{"formula": "MnN2Se2", "sg": "P-3m1, trigonal", "xc": "rMS-RPBEl", "net magnetization [μB/atom]": 0.58}